We ran r2SCAN ΔSCF on the metal atom (of those within 4 Å) whose 1s level changes most at an O vacancy (charge +2) in amorphous indium gallium zinc oxide with an atomic ratio of In:Ga:Zn = 3:1:2 (remark: not checked against measurements; a learned potential made the glass; without the cell's charged background, about 0.2 eV higher per unit of positive charge; some sites aren't minima in HSE06; some sites include a lasting rearrangement of the glass) and found that its average In 3d binding energy shift for 17 sites occupied by In, with respect to the In average in the defect-free film is 0.44 eV, its minimum In 3d core-level binding-energy shift over 17 In sites (relative to the In mean in the defect-free film) is -0.03 eV, its maximum ΔE_B(In 3d) over 17 In-occupied sites, referenced to the mean for In in the defect-free film is 0.84 eV and its In 3d BE shift vs. the defect-free film's In mean (average of the 11 sites with 5 O as bonded neighbors) is 0.40 eV.

When an In atom (with a share of the trapped electrons; neighbours O at 2.15, 2.26, 2.28 and 2.31 Å; nearest metal Zn at 2.63 Å; 3.48 Å from the defect) at interstitial H (charge -1; as a hydroxyl; nearest metals Zn at 2.5 Å, Zn at 2.5 Å, In at 2.6 Å, In at 2.9 Å and In at 3.1 Å) in amorphous In-Zn oxide (In:Zn = 1:1) is calculated with HSE06 ΔSCF on r2SCAN geometries (remark: not checked against measurements; a learned potential made the glass; it may ionize in a larger cell; metals trap two of the electrons, and in HSE06 such forms are almost never as stable as charge +1; includes a lasting rearrangement of the glass; without the cell's charged background, about 0.2 eV higher per unit of positive charge), the indium 3d core-level binding energy minus its mean value in the film without defects is -0.30 eV.

When an In atom (with a share of the trapped electrons; neighbours O at 2.07, 2.12 and 2.21 Å; nearest metal Ga at 2.58 Å; 1.93 Å from the defect) at an O vacancy holding one H (charge -1; as H on metal; the missing O was bonded to 2 In and 2 Ga; nearest metals In at 1.9 Å, Ga at 1.9 Å, Ga at 2.1 Å, In at 2.6 Å and Ga at 3.5 Å) in amorphous InGaO_x (In/Ga = 2/1) is calculated with LAK ΔSCF on r2SCAN geometries (remark: not checked against measurements; a learned potential made the glass; metals trap two of the electrons, and in HSE06 such forms are almost never as stable as charge +1; without the cell's charged background, about 0.2 eV higher per unit of positive charge), the indium 3d core-level binding energy minus its mean value in the film without defects is -0.38 eV.

We ran r2SCAN ΔSCF on HSE06 geometries on an In atom (bonded to 5 O at 2.07 to 2.26 Å and 1 Cl at 2.61 Å; bonded to the added Cl; 1.8 Å into the amorphous InGaZnO4 from the interface) at an O vacancy with added 2 Cl (charge 0; 1.9 Å into the amorphous InGaZnO4 from the interface) in a stack of SiO2 on InGaZnO4 (both amorphous, model 2) (remark: atoms' shifts narrowly missed their lab check; one small model of the interface; includes a wider rearrangement of the stack) and found that its In 3d BE shift (reference: mean peak position inside the amorphous InGaZnO4, defect absent) is 0.71 eV.

When an In atom (bonded to 5 O at 2.08 to 2.21 Å and 1 N at 2.27 Å; bonded to the added N; 3.4 Å into the amorphous In2O3 from the interface) at an O vacancy with added N (charge +5; 1.6 Å into the amorphous In2O3 from the interface) in a stack of amorphous HfO2 on amorphous In2O3 is calculated with PBEsol ΔSCF on HSE06 geometries (remark: atoms' shifts narrowly missed their lab check; one small model of the interface; includes a wider rearrangement of the stack; atoms move off their sites), the ΔE_B(In 3d) relative to the same atom in the defect-free system is 0.74 eV, the initial-state contribution to the In 3d core-level shift relative to the same atom without the defect is 0.79 eV and the final-state contribution to the In 3d core-level shift relative to the same atom without the defect is -0.05 eV.

When a random atom in amorphous InZnO_x (In/Zn = 1/2) (undefected) is calculated with HSE06 ΔSCF on r2SCAN geometries (remark: not checked against measurements; a learned potential made the glass), the average In 3d binding energy shift of 14 sites with respect to the In average in the defect-free film is 0.02 eV, the minimum ΔE_B(In 3d) over 14 sites, referenced to the mean for In in the defect-free film is -0.49 eV, the In 3d core-level shift (CLS) from the mean In 3d BE of the defect-free film, maximum across 14 sites is 0.55 eV, the dispersion (1 s.d.) of indium 3d core-level shifts among 14 sites is 0.28 eV, the In 3d BE shift vs. the defect-free film's In mean (average of the 9 sites with 5 O as bonded neighbors) is 0.13 eV and the In 3d BE shift vs. the defect-free film's In mean (average of the 5 sites with 6 O as bonded neighbors) is -0.18 eV.

When an In atom (with a share of the trapped electrons; neighbours O at 2.23, 2.23, 2.25 and 2.41 Å; nearest metal In at 2.98 Å; 1.84 Å from the defect) at an O vacancy holding one H (charge -1; as H on metal; the missing O was bonded to 3 In; nearest metals In at 1.7 Å, In at 1.8 Å, In at 2.2 Å, Zn at 3.1 Å and In at 3.2 Å) in amorphous InGaZnO4 is calculated with LAK ΔSCF on r2SCAN geometries (remark: not checked against measurements; a learned potential made the glass; it may ionize in a larger cell; metals trap two of the electrons, and in HSE06 such forms are almost never as stable as charge +1; without the cell's charged background, about 0.2 eV higher per unit of positive charge), the indium 3d core-level binding energy minus its mean value in the film without defects is -0.54 eV.

We ran HSE06 ΔSCF on r2SCAN geometries on an In atom (with a share of the trapped electrons; neighbours O at 2.18, 2.21, 2.21, 2.25 and 2.36 Å; nearest metal In at 2.89 Å; 3.93 Å from the defect) at interstitial H (charge -1; as a hydroxyl; nearest metals In at 2.6 Å, In at 2.7 Å, In at 2.8 Å, Zn at 3.2 Å and In at 3.2 Å) in amorphous indium gallium zinc oxide with an atomic ratio of In:Ga:Zn = 4:1:1 (remark: not checked against measurements; a learned potential made the glass; it may ionize in a larger cell; metals trap two of the electrons, and in HSE06 such forms are almost never as stable as charge +1; without the cell's charged background, about 0.2 eV higher per unit of positive charge) and found that its indium 3d core-level binding energy minus its mean value in the film without defects is -0.20 eV.

When an In atom (with a share of the trapped electrons; neighbours O at 2.08, 2.26, 2.26, 2.35 and 2.49 Å; nearest metal In at 3.02 Å; 2.81 Å from the defect) at interstitial H (charge -1; as a hydroxyl; nearest metals In at 2.6 Å, In at 2.8 Å, In at 2.8 Å, In at 2.8 Å and In at 3.2 Å) in amorphous In-Zn oxide (In:Zn = 2:1) is calculated with HSE06 ΔSCF on r2SCAN geometries (remark: not checked against measurements; a learned potential made the glass; it may ionize in a larger cell; metals trap two of the electrons, and in HSE06 such forms are almost never as stable as charge +1; includes a lasting rearrangement of the glass; without the cell's charged background, about 0.2 eV higher per unit of positive charge), the indium 3d core-level binding energy minus its mean value in the film without defects is -0.44 eV.

We ran r2SCAN ΔSCF on an In atom (with a share of the trapped electrons; neighbours O at 2.05, 2.21, 2.36 and 2.43 Å; nearest metal Ga at 2.70 Å; 1.79 Å from the defect) at an O vacancy holding one H (charge -1; as H on metal; the missing O was bonded to 3 In and 1 Ga; nearest metals In at 1.8 Å, Ga at 1.9 Å, In at 2.4 Å, In at 2.8 Å and In at 3.4 Å) in amorphous In-Ga-Zn oxide (In:Ga:Zn = 10:1:1) (remark: not checked against measurements; a learned potential made the glass; it may ionize in a larger cell; metals trap two of the electrons, and in HSE06 such forms are almost never as stable as charge +1; without the cell's charged background, about 0.2 eV higher per unit of positive charge) and found that its indium 3d core-level binding energy minus its mean value in the film without defects is -0.35 eV.

When an In atom (bonded to 6 O at 2.09 to 2.41 Å; 3.0 Å from the defect's centre; 2.0 Å into the amorphous InGa3Zn2O8 from the interface) at a Ga vacancy with added H (charge -2; 3.0 Å into the amorphous InGa3Zn2O8 from the interface) in a stack of a-HfO2 on a-InGa3Zn2O8 is calculated with HSE06 ΔSCF (remark: atoms' shifts narrowly missed their lab check; one small model of the interface; includes a wider rearrangement of the stack; an unsure alignment), the ΔE_B(In 3d) relative to the same atom in the defect-free system is -0.47 eV.

We ran r2SCAN ΔSCF on a metal with a share of the trapped electrons at an O vacancy (charge 0) in amorphous indium gallium zinc oxide with an atomic ratio of In:Ga:Zn = 2:1:2 (remark: not checked against measurements; a learned potential made the glass; some sites may ionize in a larger cell) and found that its average In 3d binding energy shift for 20 sites occupied by In, with respect to the In average in the defect-free film is -0.34 eV, its minimum In 3d core-level binding-energy shift over 20 In sites (relative to the In mean in the defect-free film) is -0.90 eV, its maximum ΔE_B(In 3d) over 20 In-occupied sites, referenced to the mean for In in the defect-free film is 0.02 eV, its 1-sigma scatter of the In 3d core-electron binding energy shift (ΔCEBE) across 20 sites where the atom concerned is indium is 0.27 eV, its In 3d BE shift vs. the defect-free film's In mean (average of the 3 sites with 3 O as bonded neighbors) is -0.41 eV and its In 3d BE shift vs. the defect-free film's In mean (average of the 12 sites with 4 O as bonded neighbors) is -0.32 eV.

We ran r2SCAN ΔSCF on an In atom (neighbours O at 2.10, 2.10, 2.11, 2.14 and 2.28 Å; nearest metal In at 3.11 Å; 2.84 Å from the defect) at an O vacancy (charge +2; the missing O was bonded to 2 In and 1 Zn; nearest metals Zn at 2.3 Å, In at 2.3 Å, In at 2.8 Å, In at 3.1 Å and In at 3.2 Å) in amorphous indium gallium zinc oxide with an atomic ratio of In:Ga:Zn = 2:1:3 (remark: not checked against measurements; a learned potential made the glass; without the cell's charged background, about 0.2 eV higher per unit of positive charge) and found that its indium 3d core-level binding energy minus its mean value in the film without defects is 0.32 eV.

When an In atom (with a share of the trapped electrons; neighbours O at 2.10, 2.20, 2.27, 2.40 and 2.53 Å; nearest metal In at 3.00 Å; 1.9 Å from the defect) at an O vacancy (charge 0; the missing O was bonded to 3 In and 1 Ga; nearest metals In at 1.9 Å, In at 2.1 Å, In at 2.4 Å, Ga at 2.4 Å and Ga at 3.7 Å) in amorphous indium gallium zinc oxide with an atomic ratio of In:Ga:Zn = 3:2:1 is calculated with LAK ΔSCF on r2SCAN geometries (remark: not checked against measurements; a learned potential made the glass; it may ionize in a larger cell), the indium 3d core-level binding energy minus its mean value in the film without defects is -0.77 eV.

When an In atom (bonded to 4 O at 2.02 to 2.11 Å; 2.4 Å from the defect's centre; 3.8 Å into the amorphous InGaZn4O7 from the interface) at an O vacancy (charge +2; 5.5 Å into the amorphous InGaZn4O7 from the interface) in a stack of amorphous HfO2 on amorphous InGaZn4O7 is calculated with r2SCAN ΔSCF on HSE06 geometries (remark: atoms' shifts narrowly missed their lab check; one small model of the interface; includes a wider rearrangement of the stack), the In 3d BE shift (reference: mean peak position inside the amorphous InGaZn4O7, defect absent) is 0.59 eV.

We ran r2SCAN ΔSCF on an In atom (with a share of the trapped electrons; neighbours O at 2.09, 2.10 and 2.17 Å; nearest metal Zn at 2.82 Å; 4.02 Å from the defect) at interstitial H (charge -1; as a hydroxyl; nearest metals Zn at 2.2 Å, Zn at 2.4 Å, In at 2.5 Å, Zn at 2.7 Å and In at 2.7 Å) in amorphous indium gallium zinc oxide with an atomic ratio of In:Ga:Zn = 5:1:6 (remark: not checked against measurements; a learned potential made the glass; it may ionize in a larger cell; metals trap two of the electrons, and in HSE06 such forms are almost never as stable as charge +1; without the cell's charged background, about 0.2 eV higher per unit of positive charge) and found that its indium 3d core-level binding energy minus its mean value in the film without defects is -0.62 eV.

We ran PBEsol ΔSCF on r2SCAN geometries on the vacancy–In complex (V_{Se}–In_{Zn}) in zinc-blende ZnSe (charge -1, atom: In with 3 Zn at 2.73 to 3.24 Å and 3 Se at 2.79 to 3.05 Å, part of the defect) (remark: such values missed their lab check, which had only other elements) and found that its In 3d XPS chemical shift vs. In on the Zn site (q = +1) is -1.35 eV.

When an In atom (neighbours O at 2.07, 2.11, 2.11, 2.21 and 2.47 Å; nearest metal In at 3.05 Å; 2.14 Å from the defect) at an O vacancy (charge +2; the missing O was bonded to 3 In; nearest metals In at 2.1 Å, In at 2.1 Å, In at 2.7 Å, Zn at 3.0 Å and In at 3.8 Å) in amorphous InZnO_x (In/Zn = 5/1) is calculated with LAK ΔSCF on r2SCAN geometries (remark: not checked against measurements; a learned potential made the glass; without the cell's charged background, about 0.2 eV higher per unit of positive charge), the indium 3d core-level binding energy minus its mean value in the film without defects is 0.57 eV.

When an In atom (with a share of the trapped electrons; neighbours O at 2.08, 2.10, 2.11 and 2.20 Å; nearest metal In at 2.86 Å; 2.07 Å from the defect) at an O vacancy (charge 0; the missing O was bonded to 2 In and 1 Zn; nearest metals In at 1.8 Å, Zn at 2.0 Å, In at 2.1 Å, In at 3.5 Å and Ga at 3.5 Å) in amorphous indium gallium zinc oxide with an atomic ratio of In:Ga:Zn = 4:2:3 is calculated with LAK ΔSCF on r2SCAN geometries (remark: not checked against measurements; a learned potential made the glass), the indium 3d core-level binding energy minus its mean value in the film without defects is -0.33 eV.

When an In atom (neighbours O at 2.05, 2.13, 2.22, 2.23, 2.28 and 2.44 Å; nearest metal In at 3.20 Å; 2.62 Å from the defect) at interstitial H (charge +1; as a hydroxyl; nearest metals Zn at 2.4 Å, In at 2.5 Å, Zn at 2.5 Å, In at 2.6 Å and Zn at 3.0 Å) in amorphous InZnO_x (In/Zn = 1/3) is calculated with LAK ΔSCF on r2SCAN geometries (remark: not checked against measurements; a learned potential made the glass; without the cell's charged background, about 0.2 eV higher per unit of positive charge), the indium 3d core-level binding energy minus its mean value in the film without defects is 0.39 eV.

When an In atom (with a share of the trapped electrons; neighbours O at 2.14, 2.16, 2.24 and 2.30 Å; nearest metal In at 2.91 Å; 1.85 Å from the defect) at an O vacancy with one H 3.4 Å away (charge -1; as H on metal; the missing O was bonded to 2 In, 1 Ga and 1 Zn; the metals nearest to the vacant site are In at 1.9 Å, In at 1.9 Å, In at 2.5 Å, Zn at 2.5 Å and Ga at 3.3 Å) in amorphous indium gallium zinc oxide with an atomic ratio of In:Ga:Zn = 3:1:1 is calculated with LAK ΔSCF on r2SCAN geometries (remark: not checked against measurements; a learned potential made the glass; metals trap two of the electrons, and in HSE06 such forms are almost never as stable as charge +1; without the cell's charged background, about 0.2 eV higher per unit of positive charge), the indium 3d core-level binding energy minus its mean value in the film without defects is -0.29 eV.

We ran LAK ΔSCF on r2SCAN geometries on an In atom (with a share of the trapped electrons; neighbours O at 2.09, 2.17, 2.17, 2.23 and 2.35 Å; nearest metal Ga at 2.73 Å; 4.86 Å from the defect) at interstitial H (charge -1; as a hydroxyl; nearest metals Ga at 2.4 Å, Ga at 2.5 Å, Ga at 2.5 Å, In at 2.9 Å and Ga at 3.2 Å) in amorphous InGaO_x (In/Ga = 1/2) (remark: not checked against measurements; a learned potential made the glass; metals trap two of the electrons, and in HSE06 such forms are almost never as stable as charge +1; without the cell's charged background, about 0.2 eV higher per unit of positive charge) and found that its indium 3d core-level binding energy minus its mean value in the film without defects is -0.77 eV.

We ran HSE06 ΔSCF on r2SCAN geometries on an In atom (neighbours O at 2.06, 2.07, 2.15, 2.17 and 2.62 Å; nearest metal Ga at 2.93 Å; 2.51 Å from the defect) at an O vacancy (charge +2; the missing O was bonded to 1 In, 1 Ga and 2 Zn; nearest metals Ga at 2.2 Å, Zn at 2.2 Å, Zn at 2.3 Å, In at 2.5 Å and Zn at 2.9 Å) in amorphous In-Ga-Zn oxide (In:Ga:Zn = 1:3:6) (remark: not checked against measurements; a learned potential made the glass; without the cell's charged background, about 0.2 eV higher per unit of positive charge) and found that its indium 3d core-level binding energy minus its mean value in the film without defects is 0.69 eV.

When an In atom (neighbours O at 2.02, 2.05, 2.06 and 2.10 Å; nearest metal In at 3.20 Å; 2.22 Å from the defect) at an O vacancy (charge +2; the missing O was bonded to 3 In; nearest metals In at 2.2 Å, In at 2.4 Å, In at 2.6 Å, In at 3.0 Å and In at 3.4 Å) in a-In2O3 is calculated with r2SCAN ΔSCF (remark: not checked against measurements; a learned potential made the glass; without the cell's charged background, about 0.2 eV higher per unit of positive charge), the indium 3d core-level binding energy minus its mean value in the film without defects is 0.59 eV.